{"formula": "GaGeSe", "sg": "No. 166", "xc": "r2SCAN+rVV10", "ρ [g/cc]": 5.09, "E_hull (compound itself excluded from the hull) [meV atom⁻¹]": 8, "cohesive energy E_c [eV/atom]": 3.71}